DFT results

- monoclinic hafnium(IV) oxide, ruthenium atom occupying a hafnium lattice site, total magnetization (μB): 3 for q = +1, 2 for q = 0: DFT-HSE06 (remark: such energies were too low in their lab check) photon energy of vertical emission on electron capture at charge +1, if radiative 3.10 eV, E$_{opt}$ (vertical), electron photoionization to the conduction band from charge 0 4.72 eV